Computed values

Within r2SCAN meta-GGA, ZnRu₂O₆ (space group P321) (remark: without LO-TO splitting) is found to have a top zone-centre optical mode of 712 cm-1.
MgS2O7 (space group P-1) was studied in r2SCAN meta-GGA, where its static dielectric constant ε_0 equals 4.4.
Within r2SCAN meta-GGA, HgP₂ (space group Pna2₁) is found to have a square root of the per-axis mean-square displacement (MSD) of Hg at 0 K of 0.041 Å and a square root of the per-axis mean-square displacement (MSD) of P at 0 K of 0.049 Å.
Mn₂ScO₅ (space group Pbam) was studied in r²SCAN+U (remark: has imaginary modes), where its most negative vibrational frequency of the lattice equals -58 cm-1, its maximum phonon wavenumber equals 750 cm-1 and its highest LO phonon frequency at Γ equals 749 cm-1.
N-type conduction in BaCu₂Se₂ (space group I4/mmm) was studied in HSE06+SOC, where its maximum power factor divided by relaxation time at room temperature equals 6.7 ×10¹⁰ W/(m K² s), its maximum power factor divided by relaxation time at 600 K equals 15 ×10¹⁰ W/(m K² s) and its maximum power factor divided by relaxation time at 900 K equals 24 ×10¹⁰ W/(m K² s).
Hole transport in BeCdSn₂As₄ (space group I4̄) was studied in HSE06+SOC, where its Seebeck coefficient at 900 K and a carrier concentration of 1e+18 cm⁻³ equals 538 μV K⁻¹, its Seebeck coefficient at 900 K and a carrier concentration of 1e+19 cm⁻³ equals 411 μV K⁻¹, its Seebeck coefficient at 900 K and a carrier concentration of 1e+20 cm⁻³ equals 233 μV K⁻¹ and its Seebeck coefficient at 900 K and a carrier concentration of 1e+21 cm⁻³ equals 104 μV K⁻¹.
When SrAl2O4 (P21) is measured, the refractive index is 1.649 (at 589 nm, least principal value). Within r2SCAN meta-GGA, SrAl₂O₄ (space group P6₁22) is found to have a n_o of 1.663 and a n (E ∥ c) of 1.660.
Within r²SCAN+rVV10 and r²SCAN, Sb₂TeS₂ (space group R3m) (remark: signs depend on the cell's orientation) is found to have a piezo constant e15 of -0.72 C m⁻², a piezo constant e22 of 4.02 C m⁻², a piezo constant e31 of -0.23 C m⁻² and a piezo constant e33 of -0.74 C m⁻².
KLaPdO₃ (space group C2/m) was studied in r²SCAN+SOC (remark: The undoped crystal's own electrons and holes change the coefficient by 10 μV/K or more up to 10¹⁹ per cm³ at 600 K and up to 10²⁰ at 900 K, and the second set's often at heavier doping and lower temperature too. Those values, of which some even have their sign reversed, hang on the gap, and on giving electrons and holes the same relaxation time. r2SCAN usually makes a gap too narrow. HSE06 gives these bands a gap of 2.19 eV), where its largest principal value of the undoped σ/τ tensor at 600 K equals 0.091 ×10¹⁸ per Ω m s, its largest principal value of the undoped σ/τ tensor at 900 K equals 1.4 ×10¹⁸ per Ω m s, its relaxation-time-normalized conductivity at 600 K (undoped, second-highest principal value) equals 0.0041 ×10¹⁸ per Ω m s, its relaxation-time-normalized conductivity at 900 K (undoped, second-highest principal value) equals 0.049 ×10¹⁸ per Ω m s, its undoped σ/τ along the least conducting axis at 600 K equals 0.00069 ×10¹⁸ per Ω m s and its undoped σ/τ along the least conducting axis at 900 K equals 0.0079 ×10¹⁸ per Ω m s.
Ti2Pd2GaSb (space group I-42d) was studied in r2SCAN meta-GGA, where its highest polar longitudinal optical phonon frequency equals 272 cm-1.
CuAlSiSe₄ (space group I4̄) was studied in r2SCAN meta-GGA, where its average frequency weighted by the Cu partial VDOS equals 117 cm-1, its average frequency weighted by the Al partial VDOS equals 308 cm-1, its average frequency weighted by the Si partial VDOS equals 360 cm-1 and its average frequency weighted by the Se partial VDOS equals 154 cm-1.
GdYScSbO₇ (space group Imma) was studied in r2SCAN meta-GGA, where its square root of the per-axis mean-square displacement (MSD) of Gd at 298 K equals 0.076 Å, its square root of the per-axis mean-square displacement (MSD) of Y at 298 K equals 0.081 Å, its square root of the per-axis mean-square displacement (MSD) of Sc at 298 K equals 0.062 Å, its square root of the per-axis mean-square displacement (MSD) of Sb at 298 K equals 0.050 Å and its square root of the per-axis mean-square displacement (MSD) of O at 298 K equals 0.077 Å.
Within r2SCAN meta-GGA, BaZnOS (space group Cmcm) is found to have a static dielectric constant ε_0 of 15.2.
FeSiP3O11 (space group R-3c) (at 300 K) was studied in r²SCAN+U, where its wavenumber below which vibrational modes carry 50% of the heat current equals 63 cm-1 and its wavenumber below which vibrational modes carry 90% of the heat current equals 187 cm-1.
Hole transport in Li₃Ba₂NbN₄ (space group C2/c) was studied in HSE06+SOC, where its Seebeck coefficient at room temperature and a carrier concentration of 1e+18 cm⁻³ equals 723 μV K⁻¹, its Seebeck coefficient at room temperature and a carrier concentration of 1e+19 cm⁻³ equals 525 μV K⁻¹, its Seebeck coefficient at room temperature and a carrier concentration of 1e+20 cm⁻³ equals 328 μV K⁻¹ and its Seebeck coefficient at room temperature and a carrier concentration of 1e+21 cm⁻³ equals 145 μV K⁻¹.
Ca₂MnN₃ (space group P1̄) (temperature: 600 K) was studied in r2SCAN meta-GGA, where its wavenumber below which vibrational modes carry 50% of the heat current equals 87 cm-1 and its wavenumber below which vibrational modes carry 90% of the heat current equals 290 cm-1.